W4Mn5Cr3Ge2Si2 [Fmm2]; PBEsol; D(E) averaged from about 0.4 eV below to about 0.4 eV above EF 0.890 states/eV per atom; mixing energy relative to W2Mn4GeSi and W2Cr4GeSi in the P4/mmm structure 6.956 meV per atom
Co2PdAl3 [P4/mmm], (110) surface, 7.9 Å film; PBEsol+DMFT; calculated VBM–CBM gap 0.00 eV
KLiCd3O4 [Cm], Hg substituting for Cd (site 2 of 3), 6.67% Hg; r2SCAN; calculated largest energy gap near the Fermi level 1.103 eV; calculated highest occupied to lowest unoccupied eigenvalue gap 1.103 eV
D022 vanadium trialuminide [I4/mmm], substitutional Ga on the vanadium site, 1-in-9 replacement; LDA; D(E) averaged from about 0.4 eV below to about 0.4 eV above EF 0.440 states/eV per atom
Sc2Pd5Au5 [C2/m], neutral vacant Pd site (next to 5 Au, 4 Pd and 3 Sc), 36-atom host supercell; r2SCAN; D(E) averaged from about 0.4 eV below to about 0.4 eV above EF 0.307 states/eV per atom
MnCo2Ge [Fm-3m], As substituting for Mn, 12.5% As; r²SCAN+rVV10; D(E) averaged from about 0.4 eV below to about 0.4 eV above EF 0.332 states/eV per atom; spin polarisation near the Fermi level 56.76 %; net spin magnetization integrated over the cell 38.2 μ_B; maximum site-projected spin moment 3.339 μ_B
La4Sc [I4/mmm]; PBEsol; D(E) averaged from about 0.2 eV below to about 0.2 eV above EF 1.537 states/eV per atom; VRH shear modulus G 21.24 GPa; E_VRH 51.69 GPa; single-crystal elastic constant C11 64.24 GPa; single-crystal elastic constant C12 4.18 GPa; single-crystal elastic constant C13 22.68 GPa
tetragonal zircon BiVO4 [I41/amd], Y substituting for V, 1 in 6; HSE06 (remark: doubtful: it includes the strain energy of another functional's geometry); energy of substitution 3.85 eV
TiPd4 [I4/m]; PET-MAD-S 1.6 (machine-learned potential) (remark: without LO-TO splitting); highest Γ-point phonon frequency 197 1/cm
AuAg2Sn [I-4m2]; MACE-MPA-0 (machine-learned potential); cell volume per atom 19.5 Å³ per atom
YNbSi [P4/nmm], (001) surface, 15.4 Å film; HSE06; calculated VBM–CBM gap 0.00 eV
marcasite-type ruthenium dinitride; optPBE-vdW; cell volume per atom 9.2 Å³ per atom
HfRhCoGa [F-43m], (110) surface, 8.6 Å film; PBEsol; specific surface energy 1.88 J m-2
InAl3As4 [P3m1], (11-20) surface, 6.1 Å film; LDA (remark: doubtful: it includes the strain energy of another functional's geometry); specific surface energy 0.81 J m-2
YAuCuIn, (110)-oriented slab, approximately 10 Å thick; MGGAC; calculated VBM–CBM gap 0.00 eV
ZrNiIr [Imma]; mBEEF; D(E) averaged from about 0.4 eV below to about 0.4 eV above EF 0.907 states/eV per atom
TiAl3-type Pd3In [I4/mmm], substitutional Tl on the In site, 1-in-8 replacement; r2SCAN; energy of substitution 1.01 eV
LaCu2BiO2Se2 [P4mm]; HSE06; calculated largest energy gap near the Fermi level 1.022 eV; calculated highest occupied to lowest unoccupied eigenvalue gap 1.022 eV
In4Ga3Sb7 [Imm2]; HSE06; calculated largest energy gap near the Fermi level 0.339 eV; calculated highest occupied to lowest unoccupied eigenvalue gap 0.339 eV
ordered Ga0.4Al0.6P0.5Sb0.5 [P1], neutral vacant P site (site 1 of 5), 40-atom host supercell; r2SCAN; average nearest-neighbor outward relaxation at the defect site -0.147 Å; displacement d_max of the most displaced host atom 0.505 Å
FrNa2P [Pmmn], substitutional C on the P site, 1-in-8 replacement; HISS (remark: doubtful: the moment doesn't fit the electron count, so bands are partly filled on this k-mesh); calculated largest energy gap near the Fermi level 0.500 eV; calculated highest occupied to lowest unoccupied eigenvalue gap 0.000 eV; net spin magnetization integrated over the cell 1.25 μ_B; maximum site-projected spin moment 1.008 μ_B
Si2CSn(100) surface [Fmm2], 16.5 Å thick film; r2SCAN; E_vac − E_VBM 4.86 eV
AlB2-type YB2 [P6/mmm], Ba substituting for Y, 1 in 8; r2SCAN; lattice parameter a 3.314 Å; lattice constant c 3.979 Å; average distance from the dopant site to its 12 nearest neighbors 2.868 Å; relative change in volume per atom 3.834 %
Sn2HgS3 [I4/mmm]; r2SCAN; D(E) averaged from about 0.4 eV below to about 0.4 eV above EF 0.267 states/eV per atom